NbCoGe (P63mc) by SevenNet-l3i5 (machine-learned potential) => K_0 180 GPa
Ti3Pt3Ge2Pb (I-4m2) by DFT-PBEsol => K_0 156 GPa
TiCuAl2 (P4/mmm) by DFT-PBEsol => K_0 126 GPa
SrFePtP2 (I-4m2) by DFT-HSE06 => K_0 99 GPa
TaRh (Pnma) by PET-OMat-S (machine-learned potential) => K_0 222 GPa
Mg2LaTaO6 (C2/m) by DFT-PBEsol => K_0 134 GPa
NbZn2Al3 (P4/mmm) by DFT-PBEsol => K_0 102 GPa
TiTeH2 (R-3m) by rVV10 => K_0 51 GPa